Calculated properties

CdGaSbS in R3m, rhombohedral, hole transport / r2SCAN with spin–orbit coupling (remark: The undoped crystal's own electrons and holes change the coefficient by 10 μV/K or more up to 10¹⁸ per cm³ at 600 K and up to 10¹⁹ at 900 K, and the second set's often at heavier doping and lower temperature too. Those values hang on the gap, and on giving electrons and holes the same relaxation time. r2SCAN usually makes a gap too narrow. HSE06 gives these bands a gap of 0.68 eV) / absolute Seebeck coefficient S(T = 300 K) at doping level N = 1e+18 cm⁻³ 324 μV K⁻¹ / absolute Seebeck coefficient S(T = 300 K) at doping level N = 1e+19 cm⁻³ 152 μV K⁻¹ / absolute Seebeck coefficient S(T = 300 K) at doping level N = 1e+20 cm⁻³ 58 μV K⁻¹
BaNiC2 in Amm2, orthorhombic, electrons in the conduction band / HSE06 with spin–orbit coupling / absolute Seebeck coefficient S(T = 300 K) at doping level N = 1e+18 cm⁻³ -645 μV K⁻¹ / absolute Seebeck coefficient S(T = 300 K) at doping level N = 1e+19 cm⁻³ -447 μV K⁻¹ / absolute Seebeck coefficient S(T = 300 K) at doping level N = 1e+20 cm⁻³ -255 μV K⁻¹ / absolute Seebeck coefficient S(T = 300 K) at doping level N = 1e+21 cm⁻³ -87 μV K⁻¹
monoclinic barium magnesium disilicate, electrons in the conduction band / HSE06 with spin–orbit coupling / absolute Seebeck coefficient S(T = 300 K) at doping level N = 1e+18 cm⁻³ -390 μV K⁻¹ / absolute Seebeck coefficient S(T = 300 K) at doping level N = 1e+19 cm⁻³ -200 μV K⁻¹ / absolute Seebeck coefficient S(T = 300 K) at doping level N = 1e+20 cm⁻³ -62 μV K⁻¹
ZnC8O4F4·4H2O in P-1, triclinic, electrons in the conduction band / r2SCAN with spin–orbit coupling (remark: The electrons are so heavy that they may hop rather than move in bands, which the calculation assumes) / absolute Seebeck coefficient S(T = 300 K) at doping level N = 1e+18 cm⁻³ -682 μV K⁻¹ / absolute Seebeck coefficient S(T = 300 K) at doping level N = 1e+19 cm⁻³ -484 μV K⁻¹ / absolute Seebeck coefficient S(T = 300 K) at doping level N = 1e+20 cm⁻³ -287 μV K⁻¹ / absolute Seebeck coefficient S(T = 300 K) at doping level N = 1e+21 cm⁻³ -100 μV K⁻¹
ordered Hf0.75Ti0.25O2 in I-42m, tetragonal, electrons in the conduction band / r2SCAN with spin–orbit coupling / absolute Seebeck coefficient S(T = 300 K) at doping level N = 1e+18 cm⁻³ -694 μV K⁻¹ / absolute Seebeck coefficient S(T = 300 K) at doping level N = 1e+19 cm⁻³ -495 μV K⁻¹ / absolute Seebeck coefficient S(T = 300 K) at doping level N = 1e+20 cm⁻³ -297 μV K⁻¹ / absolute Seebeck coefficient S(T = 300 K) at doping level N = 1e+21 cm⁻³ -106 μV K⁻¹
Al2GeSe in I-42d, tetragonal, electrons in the conduction band / HSE06 with spin–orbit coupling / absolute Seebeck coefficient S(T = 300 K) at doping level N = 1e+18 cm⁻³ -437 μV K⁻¹ / absolute Seebeck coefficient S(T = 300 K) at doping level N = 1e+19 cm⁻³ -247 μV K⁻¹ / absolute Seebeck coefficient S(T = 300 K) at doping level N = 1e+20 cm⁻³ -100 μV K⁻¹ / absolute Seebeck coefficient S(T = 300 K) at doping level N = 1e+21 cm⁻³ -28 μV K⁻¹
NaSr3Be3(BO3)3F4 in R3m, rhombohedral, electrons in the conduction band / r2SCAN with spin–orbit coupling / absolute Seebeck coefficient S(T = 300 K) at doping level N = 1e+18 cm⁻³ -413 μV K⁻¹ / absolute Seebeck coefficient S(T = 300 K) at doping level N = 1e+19 cm⁻³ -221 μV K⁻¹ / absolute Seebeck coefficient S(T = 300 K) at doping level N = 1e+20 cm⁻³ -73 μV K⁻¹
ordered CdTe0.5Se0.5 in P3m1, trigonal, electrons in the conduction band / HSE06 with spin–orbit coupling / absolute Seebeck coefficient S(T = 300 K) at doping level N = 1e+18 cm⁻³ -216 μV K⁻¹ / absolute Seebeck coefficient S(T = 300 K) at doping level N = 1e+19 cm⁻³ -74 μV K⁻¹